gaseous Mo(NtBu)2, name: bis(tert-butylimido)molybdenum; B2GP-PLYP-D3(BJ)//ωB97X-D3(BJ) (remark: not checked against measurements; a ground state's spin is unsure; spin-contaminated); adiabatic ionisation energy 6.45 eV; electron affinity at the fixed neutral geometry 0.87 eV
gaseous GeH2Cl2, name: dichlorogermane; r2SCAN-D4//ωB97X-D3(BJ) (remark: not checked against measurements); adiabatic ionisation energy 10.70 eV; adiabatic electron affinity EA_ad 1.11 eV; anion VDE 3.01 eV
gaseous RhH, name: rhodium monohydride; B2GP-PLYP-D3(BJ)//ωB97X-D3(BJ) (remark: not checked against measurements); adiabatic ionisation energy 8.47 eV
gaseous TiClBr, name: bromochlorotitanium; B2GP-PLYP-D3(BJ)//ωB97X-D3(BJ) (remark: not checked against measurements); adiabatic ionisation energy 8.03 eV
gaseous SiH2(dmp), name: (3-dimethylaminopropyl)dihydridosilicon; ωB97M-V//ωB97X-D3(BJ) (remark: not checked against measurements); adiabatic ionisation energy 4.08 eV
gaseous GaMe2(iPr), name: isopropyldimethylgallium; B2GP-PLYP-D3(BJ)//ωB97X-D3(BJ) (remark: not checked against measurements); adiabatic ionisation energy 7.69 eV
gaseous CHClBr, name: bromochloromethyl radical; r2SCAN-D4//ωB97X-D3(BJ); adiabatic ionisation energy 8.22 eV
gaseous Cu(NMe2), name: (dimethylamido)copper; PBE0-D3(BJ)//ωB97X-D3(BJ) (remark: not checked against measurements; a structure keeps a stray imaginary mode); adiabatic ionisation energy 6.65 eV
gaseous SiCl3Br, name: bromotrichlorosilane; r2SCAN-D4//ωB97X-D3(BJ); adiabatic ionisation energy 10.60 eV
gaseous InCl2(OtBu), name: (tert-butoxo)dichloroindium; PBE0-D3(BJ)//ωB97X-D3(BJ) (remark: not checked against measurements; the ion is at best metastable); adiabatic ionisation energy 9.01 eV
gaseous ZrCl2, name: zirconium dichloride; B2GP-PLYP-D3(BJ)//ωB97X-D3(BJ) (remark: not checked against measurements); adiabatic ionisation energy 7.23 eV; electron affinity at the fixed neutral geometry 1.33 eV; adiabatic electron affinity EA_ad 1.47 eV; anion VDE 1.50 eV
gaseous CH3CBrCH3; ωB97M-V//ωB97X-D3(BJ) (remark: not checked against measurements); adiabatic ionisation energy 7.11 eV